First-principles data

At the hybrid DFT (HSE06) level, BaCa$_{2}$Sn (space group Cmcm) (-0.8% biaxial strain in the (001) plane) shows an electronic density of states near the Fermi level (within about 0.2 eV) of 0.217 states/eV per atom, a strain energy of 0.697 meV/atom and an average in-plane stress (tensile positive) of -0.349 GPa. According to DFT (LDA), AlFe$_{2}$Re (space group F$\bar{4}$3m) has an electronic density of states near the Fermi level (within about 0.2 eV) of 0.909 states/eV per atom, a Fermi velocity averaged over the Fermi surface of 2.051 10⁵ m/s, a degree of spin polarisation around E$_{F}$ of -26.49 % and a largest local magnetic moment (spin contribution) of 1.705 Bohr magnetons. At the SG4 level, V2Cu (space group Fmmm) (+2.4% biaxial strain in the (001) plane) (remark: doubtful: the k-mesh, or the interpolation on it, may be too coarse) shows an electronic density of states near the Fermi level (within about 0.2 eV) of 0.898 states/eV per atom. According to DFT (LDA), Sb$_{4}$Sc$_{5}$Se (space group I4/m) (-0.75% uniaxial strain along [100]) has an electronic density of states near the Fermi level (within about 0.2 eV) of 0.291 states/eV per atom. At the v2-sregTM level, AgOY$_{3}$ (space group P4/mbm) shows an electronic density of states near the Fermi level (within about 0.2 eV) of 0.738 states/eV per atom. At the HISS level, BiCuFe (space group P4/nmm) (+1.6% uniaxial strain along [001]) shows an electronic density of states near the Fermi level (within about 0.2 eV) of 0.214 states/eV per atom, a degree of spin polarisation around E$_{F}$ of 20.50 % and a largest local magnetic moment (spin contribution) of 3.053 Bohr magnetons. At the AM05 level, Mg2InAl2 (space group P2/m) (remark: doubtful) shows an electronic density of states near the Fermi level (within about 0.2 eV) of 0.377 states/eV per atom. At the DFT (PBEsol) level, Co$_{2}$Hf$_{4}$NiPt (space group Pm) (at 5 GPa) shows an electronic density of states near the Fermi level (within about 0.2 eV) of 0.669 states/eV per atom. According to DFT (PBEsol), Mg$_{2}$Pt$_{2}$Si$_{3}$ (space group C2/m) has an electronic density of states near the Fermi level (within about 0.2 eV) of 0.295 states/eV per atom. According to DFT (PBEsol), V3Cu (space group Cmmm) has an electronic density of states near the Fermi level (within about 0.2 eV) of 0.915 states/eV per atom, a Fermi velocity averaged over the Fermi surface of 3.216 10⁵ m/s, a G$_{H}$ of 57.55 GPa, an E$_{VRH}$ of 156.7 GPa, a Hill-averaged Poisson ratio of 0.361 and a longitudinal sound velocity v$_{l}$ (polycrystalline) of 6.077 km/s. At the r²SCAN+D3(BJ)-ATM+SOC level, Zr6GaP2 (space group P-62m) (+3% biaxial strain in the (0001) plane, other dimensions held) shows an electronic density of states near the Fermi level (within about 0.2 eV) of 0.303 states/eV per atom, a strain energy of 33.73 meV/atom and an average in-plane stress (tensile positive) of 8.816 GPa. According to DFT (PBEsol), CIn$_{2}$Sc$_{2}$ (space group R$\bar{3}$m) has an electronic density of states near the Fermi level (within about 0.2 eV) of 0.584 states/eV per atom.